transition-state theory on HSE06-D3(BJ)//r2SCAN+rVV10 run on amorphous Al2O3 with 7.2 OH per nm², reaction MoCl5 → MoCl4* + Cl* at a full inhibitor layer of pyrrole (bound by pyrrole + OH* → C4H4N* + H2O; 2.7 per nm²), 1.11 nm² cell, gas at 10 Pa (remark: not checked against measurements; its electronic state is in doubt; one patch of a glass that a learned potential made; the product can fall back, so it assumes a further step that takes 1 s; the slab has a lower form; with estimated vibrations) finished: common logarithm of the net per-site reaction rate in s⁻¹ at 250 °C, competition from other reactions ignored = -8.9, common logarithm of the net per-site reaction rate in s⁻¹ at 400 °C, competition from other reactions ignored = -9.6, common logarithm of the net per-site reaction rate in s⁻¹ at 550 °C, competition from other reactions ignored = -10.4
transition-state theory on optB88-vdW//r2SCAN+rVV10 run on amorphous SiO2 surface with an OH density of 4.1 nm⁻², reaction [C5H9O2]* + Mo(CO)6 → [C5H9O2]Mo(CO)5* + CO at a full inhibitor layer of pivalic acid (bound by tBuCOOH + OH* → C5H9O2* + H2O; 2.8 per nm²), less one molecule per cell,, 1.45 nm² slab cell, gas phase at 10 Pa (remark: not checked against measurements; an unconfirmed saddle; one patch of a glass that a learned potential made; the separated products may be too high; the slab has a lower form; with estimated vibrations) finished: common logarithm of the net per-site reaction rate in s⁻¹ at 150 °C, competition from other reactions ignored = -5.8, common logarithm of the net per-site reaction rate in s⁻¹ at 250 °C, competition from other reactions ignored = -4.7, common logarithm of the net per-site reaction rate in s⁻¹ at 350 °C, competition from other reactions ignored = -3.9
transition-state theory on HSE06-D3(BJ)//r2SCAN+rVV10 run on non-crystalline Si3N4 with 4.3 surface NH2 and 4.3 surface NH per square nanometer, reaction N-H* + MoCl5 → N-MoCl4* + HCl at a full inhibitor layer of pinacolborane (bound by HBpin + H* → BC6H12O2* + H2; 1.7 per nm²), less one molecule per cell,, 1.16 nm² slab cell, gas phase at 10 Pa (remark: not checked against measurements; its edge-sharing tetrahedra may be unusually reactive; one patch of a glass that a learned potential made; the slab has a lower form; with estimated vibrations) finished: common logarithm of the net per-site reaction rate in s⁻¹ at 250 °C, competition from other reactions ignored = 4.1, common logarithm of the net per-site reaction rate in s⁻¹ at 400 °C, competition from other reactions ignored = 4.1, common logarithm of the net per-site reaction rate in s⁻¹ at 550 °C, competition from other reactions ignored = 4.0
transition-state theory on optB88-vdW//r2SCAN+rVV10 run on clean (0001) facet of Ru, reaction Hf(NEtMe)4 → Hf(NEtMe)3* + NEtMe* (Hf(NEtMe)4 = tetrakis(ethylmethylamido)hafnium) at a full inhibitor layer of ethanol (bound by EtOH → C2H5O* + ½ H2; 5.7 per nm²), 1.57 nm² slab cell, gas phase at 10 Pa (remark: not checked against measurements; a product has no bond to the surface, and might desorb; an unconfirmed saddle; includes a rearrangement of the surface; the inhibitors move aside, over an unknown barrier; with estimated vibrations) finished: common logarithm of the net per-site reaction rate in s⁻¹ at 150 °C, competition from other reactions ignored = -24.0, common logarithm of the net per-site reaction rate in s⁻¹ at 250 °C, competition from other reactions ignored = -20.8, common logarithm of the net per-site reaction rate in s⁻¹ at 350 °C, competition from other reactions ignored = -18.5
transition-state theory on ωB97M-V//r2SCAN+rVV10 run on amorphous HfO2 with 6.7 OH per nm², reaction O-H* + HfCpCl3 → O-HfCl3* + CpH (HfCpCl3 = trichloro(cyclopentadienyl)hafnium), 1.19 nm² cell, gas at 10 Pa (remark: r2SCAN+rVV10 missed its lab check on sticking probabilities; one patch of a glass that a learned potential made) finished: common logarithm of the net per-site reaction rate in s⁻¹ at 150 °C, competition from other reactions ignored = -1.8, common logarithm of the net per-site reaction rate in s⁻¹ at 250 °C, competition from other reactions ignored = 1.1, common logarithm of the net per-site reaction rate in s⁻¹ at 350 °C, competition from other reactions ignored = 3.1, common logarithm of the net per-site reaction rate in s⁻¹ at 450 °C, competition from other reactions ignored = 3.9
transition-state theory on rev-vdW-DF2//r2SCAN+rVV10 run on clean (110) facet of W, reaction MoO2Cl2 → MoOCl2* + O* at a full inhibitor layer of pyridine (bound by pyridine → C5H4N* + ½ H2; 4.7 per nm²), 1.48 nm² slab cell, gas phase at 10 Pa (remark: not checked against measurements; from a constrained structure, not a true saddle; the adsorbed precursor is ionized, so this holds only at about one per cell; the inhibitors move aside, over an unknown barrier; the product can fall back, so it assumes a further step that takes 1 s; the rate leaves out the wait in a deeper state, so may be far too fast; the top may be a constrained point on the way into the layer; with estimated vibrations) finished: common logarithm of the net per-site reaction rate in s⁻¹ at 250 °C, competition from other reactions ignored = -3.3, common logarithm of the net per-site reaction rate in s⁻¹ at 400 °C, competition from other reactions ignored = -5.7, common logarithm of the net per-site reaction rate in s⁻¹ at 550 °C, competition from other reactions ignored = -7.2
transition-state theory on optB88-vdW//r2SCAN+rVV10 run on bare Mo(110), reaction Mo(CO)6 → Mo(CO)5* + CO* at a full inhibitor layer of isopropanol (bound by iPrOH → C3H7O* + ½ H2; 3.9 per nm²), less one molecule per cell,, 1.54 nm² cell, gas at 10 Pa (remark: not checked against measurements; from a constrained structure, not a true saddle; the inhibitors move aside, over an unknown barrier; with estimated vibrations) finished: common logarithm of the net per-site reaction rate in s⁻¹ at 150 °C, competition from other reactions ignored = 4.2, common logarithm of the net per-site reaction rate in s⁻¹ at 250 °C, competition from other reactions ignored = 4.2, common logarithm of the net per-site reaction rate in s⁻¹ at 350 °C, competition from other reactions ignored = 4.1
transition-state theory on rev-vdW-DF2//r2SCAN+rVV10 run on bare TiN(100), reaction [C4H7O]* + MoF6 → F* + [C4H7O]MoF5* at a full inhibitor layer of butanal (bound by butanal → C4H7O* + ½ H2; 5.6 per nm²), 1.78 nm² cell, gas at 10 Pa (remark: not checked against measurements; from a constrained structure, not a true saddle; its electronic state is in doubt; other bonds change too; the adsorbed precursor is ionized, so this holds only at about one per cell; the top may be a constrained point on the way into the layer; with estimated vibrations) finished: common logarithm of the net per-site reaction rate in s⁻¹ at 250 °C, competition from other reactions ignored = -3.1, common logarithm of the net per-site reaction rate in s⁻¹ at 400 °C, competition from other reactions ignored = -2.3, common logarithm of the net per-site reaction rate in s⁻¹ at 550 °C, competition from other reactions ignored = -3.1